First-principles data

crystal, symmetry, functional, "sizes of spin moments (with spin-orbit coupling, Ni) [μB]", net spin moment (with spin-orbit coupling) [μB per formula unit]
KNiIrCl6, "P312, trigonal", r²SCAN+U+rVV10, 1.68, 2.00